Calculated properties

According to PBEsol, tetragonal Zn$_5$S$_4$Te [No. 119] has a hole mass (harmonic mean over directions) of 0.454 m_e.

At the PBEsol level, In4AlGaP6 [P1, no. 1] shows a hole mass (harmonic mean over directions) of 0.182 m_e and an energy of mixing from In2GaP3 and In2AlP3 in the Cm structure of 0.462 meV/atom.

At the r2SCAN+rVV10 level, a nanosheet of rhombohedral GeBi$_2$Te$_4$ [No. 166] (1 layer thick) shows a hole mass (harmonic mean over directions) of 0.638 m_e.

At the r2SCAN level, monoclinic Ge$_2$BiSb$_3$Te$_8$ [No. 6] (remark: doubtful: the gap is so narrow that the bands may be inverted) shows a hole mass (harmonic mean over directions) of 0.202 m_e.

According to WC, monoclinic Sc$_2$GaIn$_3$N$_6$ [No. 8] has a hole mass (harmonic mean over directions) of 0.438 m_e.

At the LDA level, Li4Si3GeO10 [P1] (remark: doubtful) shows a hole mass (harmonic mean over directions) of 3.617 m_e.

At the PBE level, monoclinic GaInB$_2$N$_4$ [No. 6] (remark: doubtful) shows a hole mass (harmonic mean over directions) of 0.693 m_e.

According to PBE, trigonal Cd$_6$Te$_5$Se [No. 157] has a hole mass (harmonic mean over directions) of 0.157 m_e, a shear modulus (Hill average) of 13.16 GPa, a Young's modulus (Hill average) of 35.26 GPa, an elastic constant C11 of 55.10 GPa and an elastic constant C12 of 29.83 GPa.

According to r2SCAN, LiCrPBr [P3m1] has a hole mass (harmonic mean over directions) of 1.161 m_e and a largest spin moment on one atom of 3.158 μB.

At the r2SCAN+D4 level, orthorhombic B$_3$PN$_2$ [No. 36] shows a hole mass (harmonic mean over directions) of 0.681 m_e, a highest zone-centre vibration of the computed cell of 1004 cm⁻¹ and an energy of mixing from BN and BP in the P63mc structure of 429.7 meV/atom.

At the r2SCAN level, trigonal Li$_4$SeS$_3$ [No. 156] shows a hole mass (harmonic mean over directions) of 1.049 m_e and an energy of mixing from LiS and LiSe in the P63/mmc structure of 9.381 meV/atom.

At the PBE level, monoclinic Sn$_2$Ge$_2$Te$_3$Se [No. 8] (remark: doubtful: the gap is so narrow that the bands may be inverted) shows a hole mass (harmonic mean over directions) of 0.324 m_e.